At the DFT-r2SCAN level, an O atom (bonded to 2 Ga and 1 Zn; to 3 Ga and 1 Zn without the defect; 2.50 Å from the defect) at an O vacancy (charge 0; the missing O was bonded to 1 In, 1 Ga and 2 Zn; nearest metals In at 1.6 Å, Zn at 1.8 Å, Ga at 2.3 Å, Zn at 2.8 Å and Ga at 3.4 Å) in amorphous InGaZnO4 (cooled at 270 K/ps) (remark: not checked against measurements; a learned potential made the glass; with the core hole its sign may differ) shows an initial-state ΔBE(O 1s) vs. the O mean in the defect-free film of 0.28 eV and an initial-state contribution to the O 1s binding energy shift, referenced to the same atom with no defect present of 0.14 eV.